DFT results

Crystal & System & Theory & Result \\
\hline
gas-phase silylation Ir(acac)(cod) + SiH4 → Ir(SiH3)(cod) + Hacac & Hacac: acetylacetone (enol), acac: acetylacetonate, cod: 1,5-cyclooctadiene & ωB97X-D3(BJ) & Ir-Si distance (new bond in the first product) 2.38 Å; Ir-Si Mayer bond order (new bond in the first product) 0.93; Hirshfeld charge on the Ir in the first product 0.15 e; H-O distance (new bond in the second product) 1.01 Å; H-O Mayer bond order (new bond in the second product) 0.86 \\
gas-phase silyl group transfer between IrH(CO)$_4$ and Si$_2$H$_6$ producing Ir(SiH$_3$)(CO)$_4$ and SiH$_4$ & - & ωB97X-D3(BJ) & Ir-Si distance (new bond in the first product) 2.44 Å; Ir-Si Mayer bond order (new bond in the first product) 0.76; Hirshfeld charge on the Ir in the first product -0.03 e; Si-H distance (new bond in the second product) 1.48 Å; Si-H Mayer bond order (new bond in the second product) 0.96; Hirshfeld charge on the Si in the second product 0.29 e \\
gas-phase silylation Ir(Me-amd)(CO)2 + SiH4 → Ir(SiH3)(CO)2 + HMe-amd & HMe-amd: N,N'-dimethylacetamidine, Me-amd: N,N'-dimethylacetamidinate & ωB97X-D3(BJ) & Ir-Si distance (new bond in the first product) 2.30 Å; Ir-Si Mayer bond order (new bond in the first product) 1.12; Hirshfeld charge on the Ir in the first product -0.03 e; H-N distance (new bond in the second product) 1.00 Å; H-N Mayer bond order (new bond in the second product) 0.97 \\